compound & space group & case & functional & remark & result \\
\hline
Nb₂AlC MAX phase & P6₃/mmc & point defect S_{C}, substitution level 1/8 & r²SCAN & - & mean density of states in a window of roughly ±0.4 eV centred on EF 0.384 states/eV per atom \\
tetragonal Mn₂FeRuNi₂Ga₂ & P4̄m2 & - & GGA-PBEsol & - & mean density of states in a window of roughly ±0.4 eV centred on EF 0.704 states/eV per atom; spin polarization ratio near the Fermi energy 47.76 %; largest atomic spin magnetic moment 2.896 μ_B; MAE per atom (> 0 for easy axis) -0.002 meV per atom; magneto-crystalline anisotropy energy (MAE) per volume (positive values favour an easy axis) -0.032 MJ/m³; orbital magnetic moment of the most magnetic element 0.023 μ_B \\
monoclinic TaZrS₄ & P2/m & point defect V_{S}× (next to 1 Ta and 2 Zr), 24 atoms per supercell & LDA & - & mean density of states in a window of roughly ±0.4 eV centred on EF 0.447 states/eV per atom \\
Zr2NiAu3Al2 & P3m1 & - & r²SCAN & - & mean density of states in a window of roughly ±0.4 eV centred on EF 0.458 states/eV per atom \\
rhombohedral Y₈C₃Se₄O & R3̄m & point defect Seᵢ×, 32 atoms per supercell & GGA-PBEsol & - & mean density of states in a window of roughly ±0.4 eV centred on EF 0.177 states/eV per atom \\
MnPd14Ga & P4/mmm & - & GGA-PBEsol & - & mean density of states in a window of roughly ±0.4 eV centred on EF 1.208 states/eV per atom; spin polarization ratio near the Fermi energy 3.85 %; largest atomic spin magnetic moment 3.907 μ_B \\
triclinic Sn₂ZrTiS₄Se₄ & P1̄ & - & rev-vdW-DF2 & - & mean density of states in a window of roughly ±0.4 eV centred on EF 0.274 states/eV per atom; SnZrS₂Se₂–SnTiS₂Se₂ mixing energy (C2/m endmembers as reference) 3.772 meV per atom \\
TaWMoP3 & R3 & neutral W interstitial, 24-atom cell & r²SCAN+SOC & - & mean density of states in a window of roughly ±0.4 eV centred on EF 0.409 states/eV per atom \\
monoclinic YPd₈Cu₄ & C2/m & - & HSE & - & mean density of states in a window of roughly ±0.4 eV centred on EF 0.353 states/eV per atom \\
tetragonal AuAgIn & I4mm & - & HSE03 & - & mean density of states in a window of roughly ±0.4 eV centred on EF 0.293 states/eV per atom \\
tetragonal Ti₂Pt₉In & P4/mmm & point defect V_{Ti}×, 24 atoms per supercell & OFR2 & - & mean density of states in a window of roughly ±0.4 eV centred on EF 0.645 states/eV per atom \\
TaVFe2P2 & Pmn21 & - & MS1 & - & mean density of states in a window of roughly ±0.4 eV centred on EF 0.459 states/eV per atom \\
SrCd6Zn4 & P-6m2 & - & optB86b-vdW & - & mean density of states in a window of roughly ±0.4 eV centred on EF 0.298 states/eV per atom \\
bcc tantalum & - & point defect Co_{Ta}, substitution level 1/32 & HSE & doubtful & mean density of states in a window of roughly ±0.4 eV centred on EF 0.951 states/eV per atom \\
TaCu3Zn2 & P4/mmm & neutral Zn vacancy, 24-atom cell & SG4 & - & mean density of states in a window of roughly ±0.4 eV centred on EF 0.479 states/eV per atom \\
rhombohedral SrCuBi & R3m & - & LDA & - & mean density of states in a window of roughly ±0.4 eV centred on EF 0.212 states/eV per atom \\
cubic Ba₂ScSnO₆ & Fm3̄m & point defect In_{Sn}, substitution level 1/4 & r²SCAN & - & mean density of states in a window of roughly ±0.4 eV centred on EF 0.747 states/eV per atom \\
tetragonal Rb₂NaHgF₆ & I4/m & - & r²SCAN & - & mean density of states in a window of roughly ±0.4 eV centred on EF 0.492 states/eV per atom \\
RbAgInCl6 & C2 & neutral In interstitial, 27-atom cell & GGA-PBEsol & - & mean density of states in a window of roughly ±0.4 eV centred on EF 0.000 states/eV per atom \\
B2 VRu & Pm-3m & Lu substituting for V, 1 in 16 & r²SCAN+SOC & doubtful & mean density of states in a window of roughly ±0.4 eV centred on EF 1.368 states/eV per atom \\
Pt4Cu3Sn & I4/mmm & - & r²SCAN+D3(BJ)-ATM & - & mean density of states in a window of roughly ±0.4 eV centred on EF 0.344 states/eV per atom \\
Ag2In3Bi & Fmm2 & neutral Bi-on-In antisite (next to 4 Ag, 3 Bi and 8 In), 36-atom cell & GGA-PBEsol & - & mean density of states in a window of roughly ±0.4 eV centred on EF 0.406 states/eV per atom \\
tetragonal LaIn₂Sn & P4/mmm & point defect Si_{In}, substitution level 1/16 & r²SCAN & - & mean density of states in a window of roughly ±0.4 eV centred on EF 0.490 states/eV per atom \\
orthorhombic PdAu₆Al & Fmmm & - & MS-PBEl & - & mean density of states in a window of roughly ±0.4 eV centred on EF 0.326 states/eV per atom \\
NbAuAl & P63/mmc & neutral Nb vacancy, 36-atom cell & r²SCAN & - & mean density of states in a window of roughly ±0.4 eV centred on EF 0.614 states/eV per atom \\
monoclinic Sr₃PtPd₈ & C2/m & point defect Ag_{Pd} (7-fold site), substitution level 1/24 & r²SCAN & - & mean density of states in a window of roughly ±0.4 eV centred on EF 0.579 states/eV per atom \\
ScNi6Si6 & P-31m & - & GGA-PBEsol & - & mean density of states in a window of roughly ±0.4 eV centred on EF 0.528 states/eV per atom \\
monoclinic Sn₄AsSeS₂ & P2/m & point defect V_{S}× (site 1 of 2), 32 atoms per supercell & r²SCAN & - & mean density of states in a window of roughly ±0.4 eV centred on EF 0.285 states/eV per atom \\
cubic V₂WFe & Fm3̄m & point defect Nb_{V}, substitution level 1/16 & HSE & - & mean density of states in a window of roughly ±0.4 eV centred on EF 0.258 states/eV per atom \\
cubic MgYIr₄ & F4̄3m & point defect Y_{Ir}×, 24 atoms per supercell & GGA-PBEsol & - & mean density of states in a window of roughly ±0.4 eV centred on EF 0.724 states/eV per atom \\
Ta2NbAg6 & R-3m & - & GGA-PBEsol & - & mean density of states in a window of roughly ±0.4 eV centred on EF 0.368 states/eV per atom; polycrystalline shear modulus in the Voigt-Reuss-Hill approximation 69.99 GPa; polycrystalline Young's modulus (Hill) 184.2 GPa; maximum zone-centre phonon frequency ω_max of the modelled cell 209.9 cm-1; NbAg₂–TaAg₂ mixing energy (P6/mmm endmembers as reference) -0.539 meV per atom; Poisson's ratio (Voigt–Reuss–Hill average) 0.316 \\
monoclinic Sn₃Si₅CGe₇ & Cm & - & HSEsol & - & mean density of states in a window of roughly ±0.4 eV centred on EF 0.050 states/eV per atom \\